ωB97X-D3(BJ) run on insertion reaction ReCl5 + SiH2 → Re(SiH2Cl)Cl4 in the gas phase finished: r(Re–Cl) of the reacting bond in the first reactant = 2.29 Å, Re-Cl Mayer BO (reacting bond, reactant 1) = 1.04, Hirshfeld charge of Re in the first reactant = 0.46 e